DFT results

harmonic transition-state theory on optB88-vdW//rev-vdW-DF2 gives the reaction IrCp(CO)2* → Ir(CO)2* + (Cp)* on Ir(111) precovered with 5.6 CO per nm² (slab area 1.61 × 10⁻¹⁴ cm² per cell) (remark: the same calculation in rev-vdW-DF2 missed its lab check on clean surfaces' barriers; may be too fast, as any rise to the separated fragments isn't counted) a log10 of the reaction probability per collision from the gas (300 °C, if the layer doesn't block it) of 0.0.
harmonic transition-state theory on r2SCAN+rVV10//rev-vdW-DF2 gives the reaction MoCl5* → MoCl4* + Cl* on Si-terminated tetragonal MoSi2(112) precovered with 4.8 Cl per nm² (1.24 nm² cell) (remark: the same calculation in rev-vdW-DF2 missed its lab check on clean surfaces' barriers; the surface itself rearranges; the layer rearranges into a higher form than its reference, and a lower one may exist; may be too fast, as any rise to the separated fragments isn't counted) a log10 of the reaction probability per collision from the gas (300 °C, if the layer doesn't block it) of 0.0.